Simulation summary

PBEsol predicts that monoclinic Pb2Zn2Se3Te (space group Pm, no. 6) (remark: doubtful) has a mean high-frequency relative permittivity of 10.68 and a direction-averaged n(0) of 3.268.
r2SCAN predicts that rhombohedral Y2ZnNi3 (space group R-3m, no. 166) has a min. optical phonon freq. at Γ (imag. as negative) of 52.22 1/cm.
GAM predicts that orthorhombic Tl2PdF3Br (space group Amm2, no. 38) (remark: doubtful: it relaxed to a cell whose proportions differ from the given one's by over 8%) has a direction-averaged hole mass mh (harmonic mean) of 2.618 m_e and an ω_max(Γ) of the simulation cell of 429.0 1/cm.
PBEsol predicts that monoclinic Al3Ga2Sb2As3 (space group Cm, no. 8) (-0.5% biaxial strain parallel to (001)) has a min. optical phonon freq. at Γ (imag. as negative) of 49.72 1/cm.